{"formula": "Cl₃MoO", "sg": "P2₁/c", "xc": "LDA", "theoretical energy gap between occupied and unoccupied states [eV]": 0.421}
{"formula": "NbCo6Al5", "sg": "Cmmm", "case": "neutral Co vacancy (next to 7 Al, 6 Co and 1 Nb), 36-atom cell", "xc": "SOGGA", "electronic density of states near the Fermi level (within about 0.4 eV) [states/eV per atom]": 0.587, "spin polarization near the Fermi level [%]": 11.19, "net magnetic moment of the simulation cell (spin only) [μ_B]": 3.251, "highest spin moment of any atom [μ_B]": 0.404}
{"formula": "CdSn₃Te₄", "sg": "Cmmm", "xc": "r2SCAN", "θ_D^el [K]": 196.7}
{"formula": "Al₂CuPt₂Ti", "sg": "P2/m", "xc": "r2SCAN", "cell parameter a [angstrom]": 4.662, "unit-cell edge length b [angstrom]": 7.948, "lattice parameter c [angstrom]": 5.287}
{"formula": "MgCu4Bi", "sg": "F-43m", "xc": "PET-OMAD-S (machine-learned potential)", "compression modulus [GPa]": 93}
{"formula": "ZrTiPt2Si2", "sg": "P-4m2", "case": "neutral Zr-on-Ti antisite, 48-atom cell, from the pure elements", "xc": "SevenNet-0+D3(BJ) (machine-learned potential)", "ΔE_f [eV]": -0.03}
{"formula": "MgO₃Sn₂", "sg": "Pmm2", "case": "two-dimensional crystal, thickness 1 layer", "xc": "r2SCAN+D3(BJ)", "remark": "doubtful", "electron affinity (EA) [eV]": 1.51}
{"formula": "C₅Ta₄Zr", "sg": "I4/mmm", "xc": "PBEsol", "formation enthalpy [eV/atom]": -0.73}
{"formula": "Al₂In₃N₂P₃", "sg": "Imm2", "case": "(010) facet, t_film = 7.7 Å", "xc": "PET-OMAD-S (machine-learned potential)", "specific surface energy [J m-2]": 0.93}
{"formula": "rocksalt AsSn", "case": "(110) facet, t_film = 16.2 Å", "xc": "LDA", "electronic density of states near the Fermi level (within about 0.2 eV) [states/eV per atom]": 0.433}
{"formula": "BaO₃Pd", "sg": "C2/m", "xc": "vdW-DF-cx", "remark": "doubtful", "conduction-band effective mass [mₑ]": 1.02}
{"formula": "TaMnGa2", "sg": "P4/mmm", "case": "neutral Mn-on-Ga antisite, 32-atom cell", "xc": "r2SCAN", "electronic density of states near the Fermi level (within about 0.4 eV) [states/eV per atom]": 0.486, "spin polarization near the Fermi level [%]": -11.42, "highest spin moment of any atom [μ_B]": 3.597}
{"formula": "As₃Ga₃InN", "sg": "Pm", "case": "neutral gallium vacancy (VGa) (next to 4 As), 32-atom simulation cell", "xc": "HSEsol", "electronic density of states near the Fermi level (within about 0.4 eV) [states/eV per atom]": 0.089}
{"formula": "CoPt₃", "sg": "Pmmm", "case": "(110) facet, t_film = 4.4 Å", "xc": "PBEsol", "remark": "doubtful", "electronic density of states near the Fermi level (within about 0.2 eV) [states/eV per atom]": 1.479, "spin polarization near the Fermi level [%]": -31.13}
{"formula": "IrRuY₄", "sg": "C2/c", "case": "palladium substituting for iridium (PdIr), substituted fraction x = 1/4", "xc": "PBEsol", "electronic density of states near the Fermi level (within about 0.4 eV) [states/eV per atom]": 0.867}
{"formula": "Ag₂SbSn", "sg": "P2₁/m", "case": "neutral silver on the tin site (AgSn), 32-atom simulation cell", "xc": "rev-vdW-DF2", "electronic density of states near the Fermi level (within about 0.4 eV) [states/eV per atom]": 0.374}